1. diamond cubic Si (space group Fd-3m), Au on Si's site next to Sb on Si's site, charge -1, spin 1/2, about Cs symmetry, nucleus: Au with 3 Si at 2.35 to 2.37 Å and 1 Sb at 2.64 Å, part of the defect and with the most spin: r²SCAN on HSE06 geometries (remark: transition-metal guests' couplings missed their lab check; the orbital term is left out, and may be large) ¹⁹⁷Au Fermi contact term a_iso -42.9 MHz, dipolar part T of the ¹⁹⁷Au hyperfine coupling (A∥ = a_iso + 2T) 19.4 MHz